compound; symmetry; functional; result
Ca4HfN4; P-1; r²SCAN; "45 component of the elastic stiffness tensor in Voigt notation 10.0 GPa; 46 component of the elastic stiffness tensor in Voigt notation 2.0 GPa; 56 component of the elastic stiffness tensor in Voigt notation -0.8 GPa"
Sr4ZrN4 (strontium zirconium nitride); P-1, no. 2; r²SCAN; "11 component of the elastic stiffness tensor in Voigt notation 133 GPa; 12 component of the elastic stiffness tensor in Voigt notation 47.1 GPa; 13 component of the elastic stiffness tensor in Voigt notation 58.4 GPa; 22 component of the elastic stiffness tensor in Voigt notation 142 GPa; 23 component of the elastic stiffness tensor in Voigt notation 44.0 GPa; 33 component of the elastic stiffness tensor in Voigt notation 118 GPa"
Y3Mg2RhIr2Sn; Amm2, no. 38; r²SCAN; "44 component of the elastic stiffness tensor in Voigt notation 36.4 GPa; 55 component of the elastic stiffness tensor in Voigt notation 45.7 GPa; 66 component of the elastic stiffness tensor in Voigt notation 49.6 GPa"
ordered Sc0.125Al0.875N; Cm, no. 8; r²SCAN; "44 component of the elastic stiffness tensor in Voigt notation 109 GPa; 55 component of the elastic stiffness tensor in Voigt notation 109 GPa; 66 component of the elastic stiffness tensor in Voigt notation 110 GPa; 15 component of the elastic stiffness tensor in Voigt notation -1.8 GPa; 25 component of the elastic stiffness tensor in Voigt notation 4.1 GPa; 35 component of the elastic stiffness tensor in Voigt notation -0.3 GPa"
MnP3O9; Cc, no. 9; r²SCAN+U; 46 component of the elastic stiffness tensor in Voigt notation -23.2 GPa
Ta2Nb3Mo2; C2/m; r²SCAN; 46 component of the elastic stiffness tensor in Voigt notation -7.6 GPa
Bi4VTe7 (bismuth vanadium telluride); P-3m1, no. 164; r²SCAN+rVV10; "11 component of the elastic stiffness tensor in Voigt notation 75.2 GPa; 12 component of the elastic stiffness tensor in Voigt notation 20.8 GPa; 13 component of the elastic stiffness tensor in Voigt notation 19.4 GPa; 33 component of the elastic stiffness tensor in Voigt notation 35.3 GPa; 44 component of the elastic stiffness tensor in Voigt notation 20.0 GPa; 14 component of the elastic stiffness tensor in Voigt notation 9.6 GPa"
BaSc2As2O; P4/mmm, no. 123; r²SCAN; "11 component of the elastic stiffness tensor in Voigt notation 184 GPa; 12 component of the elastic stiffness tensor in Voigt notation 55.2 GPa; 13 component of the elastic stiffness tensor in Voigt notation 26.7 GPa; 33 component of the elastic stiffness tensor in Voigt notation 75.9 GPa; 44 component of the elastic stiffness tensor in Voigt notation 26.4 GPa; 66 component of the elastic stiffness tensor in Voigt notation 75.8 GPa"
intermetallic LaNiIrGa2; P4/nmm, no. 129; r²SCAN; "11 component of the elastic stiffness tensor in Voigt notation 195 GPa; 12 component of the elastic stiffness tensor in Voigt notation 79.1 GPa; 13 component of the elastic stiffness tensor in Voigt notation 94.0 GPa; 33 component of the elastic stiffness tensor in Voigt notation 172 GPa; 44 component of the elastic stiffness tensor in Voigt notation 46.6 GPa; 66 component of the elastic stiffness tensor in Voigt notation 39.8 GPa"
KAg3Se2 (potassium silver selenide); C2/m, no. 12; r²SCAN; "44 component of the elastic stiffness tensor in Voigt notation 12.1 GPa; 55 component of the elastic stiffness tensor in Voigt notation 9.5 GPa; 66 component of the elastic stiffness tensor in Voigt notation 10.3 GPa; 15 component of the elastic stiffness tensor in Voigt notation -0.7 GPa; 25 component of the elastic stiffness tensor in Voigt notation 3.0 GPa; 35 component of the elastic stiffness tensor in Voigt notation 3.0 GPa"
C14H11N3S2; P-1, no. 2; r²SCAN+rVV10; "44 component of the elastic stiffness tensor in Voigt notation 8.4 GPa; 55 component of the elastic stiffness tensor in Voigt notation 2.0 GPa; 66 component of the elastic stiffness tensor in Voigt notation 7.7 GPa; 14 component of the elastic stiffness tensor in Voigt notation -1.4 GPa; 15 component of the elastic stiffness tensor in Voigt notation 0.8 GPa; 16 component of the elastic stiffness tensor in Voigt notation -0.6 GPa"
Y2Ti3Si4 (yttrium titanium silicide); P2_1/c, no. 14; r²SCAN; 46 component of the elastic stiffness tensor in Voigt notation -0.5 GPa
Mg3Ru2Ga3; P-62m; r²SCAN; "11 component of the elastic stiffness tensor in Voigt notation 187 GPa; 12 component of the elastic stiffness tensor in Voigt notation 80.6 GPa; 13 component of the elastic stiffness tensor in Voigt notation 57.3 GPa; 33 component of the elastic stiffness tensor in Voigt notation 187 GPa"
intermetallic Sc8CoNi2; C2/m, no. 12; r²SCAN; "44 component of the elastic stiffness tensor in Voigt notation 33.8 GPa; 55 component of the elastic stiffness tensor in Voigt notation 26.9 GPa; 66 component of the elastic stiffness tensor in Voigt notation 33.8 GPa; 15 component of the elastic stiffness tensor in Voigt notation -0.7 GPa; 25 component of the elastic stiffness tensor in Voigt notation 2.1 GPa; 35 component of the elastic stiffness tensor in Voigt notation -4.4 GPa"
DyFe3(BO3)4; P3_121, no. 152; r²SCAN+U; "11 component of the elastic stiffness tensor in Voigt notation 322 GPa; 12 component of the elastic stiffness tensor in Voigt notation 148 GPa; 13 component of the elastic stiffness tensor in Voigt notation 99.7 GPa; 33 component of the elastic stiffness tensor in Voigt notation 211 GPa; 44 component of the elastic stiffness tensor in Voigt notation 57.9 GPa; 14 component of the elastic stiffness tensor in Voigt notation 21.7 GPa"
C14H9O10S2Yb; P-1; r²SCAN+rVV10; "45 component of the elastic stiffness tensor in Voigt notation 12.2 GPa; 46 component of the elastic stiffness tensor in Voigt notation -8.7 GPa; 56 component of the elastic stiffness tensor in Voigt notation -10.0 GPa"